Calculated properties

crystal  space group  case  theory  result
Pd₃AuSb₈  No. 148  In-for-Sb substitution (In_Sb) (next to 1 Au, 2 Pd and 1 Sb), 1 in 16  r2SCAN+rVV10+SOC  electronic DOS in a window of about ±0.4 eV centered on the Fermi energy 0.344 states/eV per atom
Ga₄AsP₂Bi  No. 111  -  r2SCAN meta-GGA  computed band gap 0.19 eV